First-principles data

crystal & functional & remark & energy change on exchange with a surface atom [eV] \\
\hline
individual tungsten atom adsorbed on the (111) surface of gold under an equibiaxial compressive strain of 3% & r²SCAN+rVV10 & a lower site may have been missed; the adatom is metastable, as it's lower once it enters or rearranges the surface & -2.579 \\
single tungsten adatom on Ta(110) whose surface layer is a quarter Ru & r²SCAN+rVV10 & the added element's arrangement is assumed & -0.894 \\
single Ni adatom on the Ir(110) surface & GGA-PBEsol & - & 0.551 \\
single In adatom on the Ag(100) surface & r²SCAN+rVV10 & - & 0.222 \\
single Rh adatom on the Mo(211) surface & r²SCAN+rVV10 & the program warned about an electronic state; the slab's magnetism may be an artefact & 0.994 \\
single Mg adatom on the Cu(110) surface & r²SCAN+rVV10 & - & 0.056 \\